Calculated properties

crystal  symmetry  system  theory  remark  result
4H-SiC  P63mc  Cl on C's site next to vanadium (V, which isn't a vacancy) on Si's site, 4H polytype, charge +3, spin 1/2, on the quasi-cubic site of C and the quasi-cubic site of Si, about Cs symmetry, nucleus: C with 3 Si at 1.86 to 1.87 Å and 1 V at 1.95 Å, 1.95 Å from the atom with the most spin, mean of 2 alike  PBEsol on HSE06 geometries  -  isotropic ¹³C hyperfine coupling a -9.76 MHz; axial ¹³C hyperfine coupling b (A∥ = a + 2b) 3.56 MHz; net spin on the atom (in its Voronoi cell) 0.026 electrons
cubic carbon (C)  Fd-3m  substitutional Be atom paired with a substitutional S atom (Be_C–S_C), charge -1, spin 1/2, about Cs symmetry, nucleus: C with 3 C at 1.50 to 1.54 Å and 1 S at 1.78 Å, 1.78 Å from the atom with the most spin  r²SCAN on HSE06 geometries  in a test radical the isotropic part was over 25% off the all-electron value  isotropic ¹³C hyperfine coupling a 158 MHz; axial ¹³C hyperfine coupling b (A∥ = a + 2b) 8.92 MHz
h-BN  P63/mmc  Al on B's site next to C on B's site, at the measured lattice, charge 0, spin 1/2, about C1 symmetry, nucleus: C with 3 N at 1.37 to 1.43 Å, part of the defect and with the most spin  r²SCAN on HSE06 geometries  in a test radical the isotropic part was over 25% off the all-electron value  isotropic ¹³C hyperfine coupling a 172 MHz; axial ¹³C hyperfine coupling b (A∥ = a + 2b) 67.3 MHz
α-alumina  -  C atom occupying an O lattice site paired with a Ge atom occupying an Al lattice site (C_O–Ge_Al), charge +1, spin 1, about C1 symmetry, nucleus: C with 1 Ge at 1.86 Å and 3 Al at 1.98 to 2.19 Å, part of the defect and with the most spin  PBEsol on HSE06 geometries  -  isotropic ¹³C hyperfine coupling a 34.4 MHz; axial ¹³C hyperfine coupling b (A∥ = a + 2b) -32.4 MHz; net spin on the atom (in its Voronoi cell) 1.345 electrons
quartz (silica)  P3221  C atom occupying an O lattice site paired with a K interstitial defect (C_O–K_i), charge +1, spin 1, about C1 symmetry, nucleus: C with 2 Si at 1.82 Å and 1 K at 2.75 Å, part of the defect and with the most spin  DD-PBE0 on HSE06 geometries  -  isotropic ¹³C hyperfine coupling a 103 MHz; axial ¹³C hyperfine coupling b (A∥ = a + 2b) -37.1 MHz; net spin on the atom (in its Voronoi cell) 1.711 electrons
HZO (HfZrO4)  Pc  Al atom occupying a Hf lattice site paired with a C atom occupying an O lattice site (Al_Hf–C_O), polar orthorhombic phase, Hf and Zr in alternate (001) planes, charge 0, spin 1/2, on the O site with 2 Hf and 1 Zr at a mean 2.11 Å, about C1 symmetry, nucleus: C with 1 O at 1.47 Å, 1 Al at 1.93 Å and 1 Zr at 2.31 Å, part of the defect and with the most spin  hybrid DFT (HSE06)  -  isotropic ¹³C hyperfine coupling a 81.9 MHz; axial ¹³C hyperfine coupling b (A∥ = a + 2b) 67.4 MHz; net spin on the atom (in its Voronoi cell) 0.753 electrons; net s spin on the atom (in its PAW sphere) 0.024 electrons; net p spin on the atom (in its PAW sphere) 0.364 electrons